{"compound": "Si5GeN8", "space_group": "R-3m", "method": "LDA", "remark": "doubtful: it includes the strain energy of another functional's geometry", "energy relative to the composition-weighted average of Si₃N₄ and Ge₃N₄ in their Fd3̄m forms [meV per atom]": 42.65}